According to AM05, the barium strontium calcium antimonide Ba3SrCa4Sb4 (#38) (remark: doubtful: it includes the strain energy of another functional's geometry) has an energy of mixing from SrCaSb and BaCaSb in the I4/mmm structure of 4.034 meV/atom.